Simulation summary

Li₂Hg₂PSb in R3m, at the lattice parameters of Li₂Cd₂PSb / PBEsol (remark: without LO-TO splitting) / top zone-centre optical mode 307 cm-1